Calculated properties

1. LaYGa2Al2 (#164): hybrid DFT (HSE06) theoretical band gap 0.00 eV